Calculated properties

| formula | method | remark | result |
|---|---|---|---|
| isolated Cr adatom at the A step of stepped Pd(111) (square microfacet) | transition-state theory on r2SCAN+rVV10 with PBEsol's prefactor | this method missed its lab check on barriers; the slab's magnetism may be an artefact; the prefactor is assumed, and may be tenfold off | rate per path of descending the step by exchange (25 °C) 2.3e+07 s⁻¹; rate per path of descending the step by exchange (100 °C) 2.3e+08 s⁻¹; rate per path of descending the step by exchange (250 °C) 3.2e+09 s⁻¹; rate per path of descending the step by exchange (400 °C) 1.4e+10 s⁻¹ |
| single W adatom at a densely packed step edge of Rh(100) | transition-state theory on r2SCAN+rVV10 with PBEsol's prefactor | this method missed its lab check on barriers; the adatom is metastable, as it's lower once it enters or rearranges the surface; the program warned about an electronic state; the slab's magnetism may be an artefact; the prefactor is assumed, and may be tenfold off | rate per path of descending the step by exchange (25 °C) 1e+06 s⁻¹; rate per path of descending the step by exchange (100 °C) 2e+07 s⁻¹; rate per path of descending the step by exchange (250 °C) 5.6e+08 s⁻¹; rate per path of descending the step by exchange (400 °C) 3.6e+09 s⁻¹ |
| Co/Au(111) (single adatom, B step, triangular microfacet) | transition-state theory on PBEsol with r2SCAN+rVV10's prefactor | the same calculation in r2SCAN+rVV10 missed its lab check on barriers; the prefactor is assumed, and may be tenfold off; only a scale, as the barrier is under 3 kT | rate per path of descending the step by exchange (250 °C) 1.8e+11 s⁻¹; rate per path of descending the step by exchange (400 °C) 2.9e+11 s⁻¹ |
| a single Ni adatom at a B step (with a triangular microfacet) of Pt(111) | transition-state theory on RPBE with PBEsol's prefactor | the same calculation in r2SCAN+rVV10 missed its lab check on barriers; the prefactor is assumed, and may be tenfold off | rate per path of descending the step by exchange (25 °C) 31 s⁻¹; rate per path of descending the step by exchange (100 °C) 5100 s⁻¹; rate per path of descending the step by exchange (250 °C) 1.7e+06 s⁻¹; rate per path of descending the step by exchange (400 °C) 4.1e+07 s⁻¹ |